ωB97X-D3(BJ) predicts that the gas-phase protolysis Sc(Me-amd)Cp2 + HCl → ScCp2Cl + HMe-amd (HMe-amd: N,N'-dimethylacetamidine, Me-amd: N,N'-dimethylacetamidinate) has a molar entropy of the transition structure for elementary step 2 of 2 on the singlet PES relative to the separated reactants (298 K, 1 bar) of -186.1 J/(mol K) and a ZPE(TS) − ΣZPE(separated reactants) for step 2 of 2 on the singlet path of 19.2 kJ mol⁻¹.

RPBE on r2SCAN geometries predicts that vacancy-assisted Be migration in PtAl₂ (space group Fm3̄m, #225) (Al-site species + V_Al pair, chemical-potential range cut off by elemental precipitation or spontaneous vacancies, stability against other compounds not imposed) (remark: the same calculation in r2SCAN missed its lab check; diffusion in real samples may be far faster) has an activation energy for diffusion including vacancy formation in the platinum-rich limit of 1.62 eV and an activation energy for diffusion including vacancy formation in the aluminum-rich limit of 2.94 eV.

r2SCAN+rVV10 gives a Mo atom (in F6Mo; bonded to 6 F, and to O of the surface) of reacted MoF6 (turned into F6MoO (with O from the slab, on Ga)) on GaN(0001), with OH on three in four of the top Ga atoms and H2O on the rest (coverage 0.95 per nm²) (remark: the slab has an unscreened polarization field; the surface is metastable, as it has a lower form; other products may be lower) a minimum bond distance r_min(Mo–F) of 1.84 angstrom, a longest Mo-F bond distance of 2.16 angstrom, a distance from adsorbate Mo to the bonded surface O atom of 1.67 angstrom and a vertical offset Δz from the highest non-H atom of the pre-adsorption surface of 1.7 angstrom.

PBEsol + non-self-consistent spin-orbit coupling on rescaled r2SCAN geometries predicts that a freestanding nanowire (growth direction [0001], diameter 0.98 nm) of Al₃Ir (space group P6₃/mmc, #194) (periodic Al₂₈Ir₁₀ cell of 38 atoms, current parallel to the wire, at 300 K) (remark: not checked against measurements; partly reconstructed from the ideal cut; run without spin, though it may be magnetic) has a ballistic conductance of 4.16 G₀, an area-specific ballistic conductance G_bal/A of 0.430 ×10¹⁵ S/m², a bulk-normalized ballistic conductance per area of 1.14 and a fraction of bulk conductivity at the same constant scattering time of 0.627.

LC-ωPBE-D3(BJ)/SMD//B3LYP-D4 predicts that the conversion of HF and Ti(OH)(OSiH₃)₃ to SiH₃(OH) and TiF(OH)(OSiH₃)₂ in an aqueous medium (1 M undissociated species in pure water, implicit solvent only) (remark: checked against only a few measurements; the continuum hydrates HF too weakly) has a Gibbs free energy of reaction at 25 °C of -30.6 kJ mol⁻¹.

r2SCAN molecular dynamics predicts that one impact of a neutral 25 eV Ar atom on bare Si(111), with adatoms and rest atoms (2×2) (incident along the normal, on a line that passes 1.28 Å from Si 1.3 Å below the top and 1.35 Å from Si 1.8 Å below the top, slab at 0 K) (remark: not checked against measurements; not converged with the k-mesh; one trajectory, not a mean) has a number of the slab's original bonds that stay broken between surviving atoms after relaxing of 8 and a number of bonds formed in the slab between the remaining atoms after relaxation of 9.

r2SCAN+rVV10 gives a surface Hf atom (bonded to 6 O, and to F of the adsorbate; 1.2 Å below the adsorbate-free surface's top heavy atom) beside intact adsorbed hexafluorobutadiene on bare m-HfO₂(001) surface (surface concentration Γ = 0.95 nm⁻²) (remark: the surface is metastable, as it has a lower form; at best metastable, as a reacted form is lower; a bond of the surface opens) a minimum bond distance r_min(Hf–O) of 1.99 angstrom, a longest Hf-O bond distance of 2.28 angstrom and a substrate–adsorbate bond distance d(Hf–F) of 2.35 angstrom.

HSE06 on r2SCAN geometries gives an O atom (bonded to 2 Ga and 1 Zn; 3.18 Å from the defect) at an O vacancy (charge +2; the missing O was bonded to 2 Ga and 1 Zn; nearest metals Ga at 2.0 Å, Ga at 2.3 Å, Ga at 2.6 Å, Zn at 2.7 Å and In at 3.4 Å) in a-InGaZnO (In:Ga:Zn = 1:4:1) (remark: such values missed their lab check; a learned potential made the glass; includes a lasting rearrangement of the glass) a ¹⁷O quadrupole coupling C_Q (eQV_zz/h) of 6.23 MHz.

r2SCAN+rVV10 predicts that one Ne atom in a-Y₂Si₂O₇ (min.-energy site, 1 cell, d(center–nearest atom) = 2.5 Å in pristine glass, min. contact d(Ne···O) = 2.56 Å) (remark: not checked against measurements; a learned potential made the glass) has a dissolution energy (referenced to the free gas, negative if favorable) of 0.00 eV and a change in zero-point energy on dissolution of 0.03 eV.

r²SCAN predicts that near-interface O interstitial in Si₂N₂O/Si(001) (position 4.4 Å into a-Si₂N₂O from interface 1, 2 Si nearest neighbours at charge 0, 3 Si nearest neighbours at charge -2, E_F at the top of the Si valence band, chemical potential set by O₂ molecules) (remark: one site in one model; not converged with the cell's size; not checked against measurements) has a formation energy (q = -2) of 0.50 eV.

HSE06 (relaxed in HSE06) gives Cl occupying the oxygen site in a-InGaZnO₄ cooled from the melt at 270 K/ps (at an O position whose bonds measured 1.82 and 1.84 Å to Ga and 2.31 Å to In before the defect was introduced) (remark: a learned potential made the glass; not checked against measurements; one site in one model; one of its charges may have a lower form; may include the glass's own relaxation; includes a lasting rearrangement of the glass) a trap depth E_c − E_t (+1/-1) of -0.26 eV.

r2SCAN+rVV10 predicts that the band of the Si-O stretch of O bonded to Hf and Si (mixed with the symmetric N-C stretch of CH3 bonded to N; the lower in wavenumber of 2 such; one mode per cell) at the reacting site after the step Hf-O-H* + SiH(NMe2)3 → Hf-O-SiH(NMe2)2* + HNMe2 (earlier: HfCl4 binds at O-H and loses Cl as HCl, then H2O replaces the grafted group's Cl with OH, releasing HCl (three times)) on hydroxylated (101) face of α-cristobalite SiO₂ with 4.9 OH nm⁻² present as single silanols (in-plane cell area of 1.6 nm²) (remark: not checked against measurements; the product may have lower forms) has an I_IR per cell (E ⊥ surface) of 190 km/mol.